First-principles data

According to r²SCAN, lead monotelluride (PbTe) (space group P6₃/mmc, hexagonal) has a median energy of the optical transitions of 2.667 eV. At the PBEsol level, Zn5SeTe4 (space group I-4) (on the lattice of Zn5STe4) shows a median energy of the optical transitions of 4.508 eV. At the PBEsol level, ordered Mg₀.₇₅Zn₀.₂₅S₀.₇₅Te₀.₂₅ (space group Pm, monoclinic) shows a median energy of the optical transitions of 5.856 eV. According to r2SCAN-L, ZnBiNO (space group P4/nmm, tetragonal) (P = 12 GPa) has a median energy of the optical transitions of 4.464 eV.